Simulation summary

compound & space group & case & method & remark & C$_Q$(⁶³Cu) [MHz] \\
\hline
wurtzite zinc monoxide & - & nearest-neighbor Cu$_{\mathrm{Zn}}$–S$_{\mathrm{O}}$ pair, charge +1, spin 1, about Cs symmetry, nucleus: Cu with 3 O at 1.88 to 1.90 Å and 1 S at 2.24 Å, part of the defect and with the most spin & PBEsol on HSE06 geometries & not checked against measurements; another electronic state than HSE06's & -49.0 \\
monoclinic HfO2 & P21/c & Ca on Hf's site next to interstitial Cu, charge 0, spin 1/2, about C1 symmetry, nucleus: Cu with 4 O at 1.90 to 1.94 Å, 1 Ca at 2.52 Å and 1 Hf at 2.58 Å, part of the defect and with the most spin & DD-PBE0 on HSE06 geometries & not checked against measurements & 20.6 \\
alpha-Al2O3 & R-3c & Ca on Al's site next to interstitial Cu, charge +2, spin 1, about C1 symmetry, nucleus: Cu with 6 O at 1.87 to 1.92 Å and 1 Al at 2.27 Å, part of the defect and with the most spin & PBEsol on HSE06 geometries & not checked against measurements & 11.3 \\